* amorphous InGaZnO4 (cooled at 3 K/ps), O atom (bonded to 2 In and 1 Ga; 2.82 Å from the defect) at an O vacancy holding one H (charge -1; as H on metal; the missing O was bonded to 1 Ga and 2 Zn; nearest metals Ga at 1.8 Å, Zn at 2.0 Å, Zn at 2.7 Å, Ga at 3.0 Å and Ga at 3.3 Å): HSE06 on r²SCAN geometries (remark: such values missed their lab check; a learned potential made the glass; metals trap two of the electrons, and in HSE06 such forms are almost never as stable as charge +1; includes a lasting rearrangement of the glass) oxygen-17 quadrupolar coupling C_Q 5.79 MHz